First-principles data

Compound  Case  Functional  Remark  Result
diamond(100)-(2×1), with one H on each dimer atom, after adsorbing 7.9 O per nm²  reaction H2O(g) → O(surface) + H2(g), periodic surface cell, 1.01 nm² in area  RPBE//r²SCAN+rVV10  r2SCAN+rVV10 missed its lab check on metals  mean reaction energy (from zero up to this coverage) 0.95 eV
rearranged, otherwise bare β-Si3N4(0001) slab with Cl adatoms at an areal density of 4.0 nm⁻²  reaction 1/2 Cl2(g) → Cl(surface), periodic surface cell, 1.50 nm² in area  r²SCAN+rVV10  not checked against measurements; a rebuilt layer, which a real surface needn't reach; its edge-sharing tetrahedra may be unusually reactive  mean reaction energy (from zero up to this coverage) -2.52 eV; mean reaction energy (from 2.7 per nm² up to this coverage) -2.86 eV
N-adsorbed Rh(100) (θ = 3.5 N/nm², initially adsorbate-free surface)  reaction N(g) → N(surface), periodic surface cell, 1.15 nm² in area  RPBE//r²SCAN+rVV10  r2SCAN+rVV10 missed its lab check  mean reaction energy (from zero up to this coverage) -5.19 eV
OH/H-terminated AlN(10-10) (OH on every top Al, H on every top N) with 4.3 OH nm⁻² exchanged for Br  reaction OH(surface) + 1/2 Br2(g) → Br(surface) + 1/2 O2(g) + 1/2 H2(g), periodic surface cell, 0.93 nm² in area  HSE06//r²SCAN+rVV10  not checked against measurements; the starting surface has a lower form  mean reaction energy (from zero up to this coverage) 2.09 eV